Simulation summary

KBrCl2 (space group R-3m) by HISS (remark: without LO-TO splitting) → maximum zone-center phonon frequency (no LO-TO splitting) 294 cm⁻¹
PoGa2Se4 (space group I4/m) by r2SCAN+D3(BJ) (remark: without LO-TO splitting) → maximum zone-center phonon frequency (no LO-TO splitting) 290 cm⁻¹